alpha-gallium mononitride, pair made of a N monovacancy and a Sc substitutional on Ga, charge -1, spin 1, about Cs symmetry, nucleus: Ga with 3 N at 1.99 to 2.01 Å, 2.89 Å from the atom with the most spin, mean of 2 alike by HSE06 (remark: the ground state is unsure; the isotropic part lacks core polarization) => Fermi contact term for ⁶⁹Ga 717 MHz, Ga-69 dipolar hyperfine constant A_dip (A∥ = A_iso + 2A_dip) 23.7 MHz